Calculated properties

When the second transition state in the aqueous cleavage of the Si-Si bond of Si(OH)3-SiH2BH3⁻ (a cluster model of boron-doped silicon) by HF (3 further explicit waters, etchant at 1 mol/L, associative path; at this point: Si-Si breaks and 2 H transfers) is calculated with B3LYP-D4/C-PCM, the distance between the central Si and the leaving Si is 3.191 Å and the magnitude of the imaginary wavenumber is 252 1/cm.